Compound, Case, Method, Remark, Mean Born effective charge of O along a [e], Mean Born effective charge of O along b [e], Mean Born effective charge of O along c [e]
anatase TiO2 supercell of 8 formula units with 2 Ti replaced by Al and 1 O vacancy, "space group P-1, single quasi-random configuration, relaxed stress-free cell, referred to ideal anatase axes with a ≤ b", PBEsol on r2SCAN+rVV10 geometries, not checked against measurements; the anatase cell is partly reconstructed, -2.50, -2.43, -2.47